formula & space group & system & method & remark & result \\
\hline
SrCu2Al3 & Cmcm & Ga substituting for Al (7-fold site), 1 in 12 & r2SCAN+SOC & doubtful: it includes the strain energy of another functional's geometry & energy of substitution -0.09 eV \\
LaNi4In6 & No. 121 & - & DFT (r2SCAN) & - & a-axis lattice constant 6.724 Å; cell length c 9.520 Å; mass density 8.199 g/cm^3; average nearest-neighbor distance 2.642 Å; min. internuclear distance 2.570 Å \\
Na6P2SbSe7 & R3m & far pair & HSE12s & doubtful: it includes the strain energy of another functional's geometry & pair association energy (negative favors association) -0.175 eV \\
Fe2AlB2 MAB phase & - & nickel dopant on an iron site (NiFe), 1 in every 10 substituted & DFT (PBEsol) & - & average DOS within approximately ±0.4 eV of the Fermi level 0.478 states/eV per atom; spin polarization near EF -3.82 %; net spin magnetisation per cell 9.844 μ_B; largest local magnetic moment (spin contribution) 1.253 μ_B \\
Cr2Hf2C3 & R3m & - & SOGGA & - & average DOS within approximately ±0.4 eV of the Fermi level 0.530 states/eV per atom; largest local magnetic moment (spin contribution) 0.000 μ_B \\
SrCa5Se6 & C2/m & (010) surface, 12.6 Å film & r2SCAN+D3(BJ) & - & surface energy 1.06 J/m^2 \\
Ba2La4Sb3O2 & No. 139 & - & MACE-MPA-0 (machine-learned potential) & - & mean atomic volume 30.8 Å³ per atom \\
Ta4CrRh & P2/m & - & DFT (PBEsol) & - & average DOS within approximately ±0.4 eV of the Fermi level 0.666 states/eV per atom \\